DFT results

At the RPBE level, CO adsorbed on bare RuO2(110) (coverage 0.85 per nm², intact) (remark: the slab's magnetism is unchecked) shows a minimum C-Ru distance between adsorbate C and surface Ru of 1.90 angstrom.